adsorbate-free Pd (111) facet, surface Pd atom (bonded to H and 9 Pd, and to Ge of the adsorbate; 0.1 Å above the adsorbate-free surface's top heavy atom; one of 3 alike) beside reacted GeH4 (split into GeH (on Pd) and 3 × H (on Pd)), coverage 0.95 × 10¹⁴ cm⁻²
functional: r2SCAN+rVV10
remark: other products may be lower
bond length d(Pd-H): 1.83 Å
shortest Pd–Pd bond length: 2.75 Å
maximum Pd–Pd bond length: 2.82 Å
surface–adsorbate Pd–Ge bond length: 2.34 Å